- hydroxyl-terminated alpha-Al2O3(0001) with 5.1 terminal and 5.1 bridging OH groups per square nanometer, C atom (bonded to 3 H and C; 2.4 Å above the adsorbate-free surface's top heavy atom) of intact adsorbed acetylacetone (enol), adsorption density 0.73 nm⁻²: PBEsol ΔSCF on r2SCAN+rVV10 geometries (remark: not checked against measurements; a bond of the surface opens) C 1s binding energy shift relative to C bonded to 3 H and C in gas-phase Hacac (1.49 Å from its heavy neighbor) 0.57 eV
- α-cristobalite SiO2(101) surface with 4.9 single silanol groups per nm², C atom (in a molecule with no bond to the surface; bonded to 3 H and C; one of 4 alike) of intact adsorbed Ni(acac)2, adsorption density 0.61 nm⁻²: PBEsol ΔSCF on r2SCAN+rVV10 geometries (remark: not checked against measurements) core-level C 1s binding-energy shift (relative to C bonded to 3 H and C in gaseous Ni(acac)2) 0.21 eV